Computed values

NiAs-type TiS, neutral sulfur-site vacancy (V$_{S}$), 36-atom simulation cell, S-rich chemical potentials by PET-MAD-S 1.6 (machine-learned potential) => formation energy 4.13 eV
triclinic Pt$_{5}$S$_{4}$Se$_{6}$ [P1], neutral platinum-site vacancy (V$_{Pt}$) (site 4 of 5), 30-atom supercell, referenced to the pure elements by PET-OMAD-S (machine-learned potential) (remark: doubtful: it includes the strain energy of another functional's geometry) => formation energy 3.20 eV
monoclinic CrWSi$_{4}$ [C2/m], neutral chromium-site vacancy (V$_{Cr}$), 36-atom supercell, referenced to the pure elements by DFT-PBEsol => formation energy 3.19 eV
rhombohedral GaIn$_{3}$P$_{4}$ [R3m], neutral indium-site vacancy (V$_{In}$) (site 2 of 3), 32-atom supercell, referenced to the pure elements by DFT-PBEsol (remark: doubtful) => formation energy 3.94 eV